First-principles data

hybrid DFT (HSE06) gives AlGaBP3 (Cm) a volume of 17.2 Å³ per atom.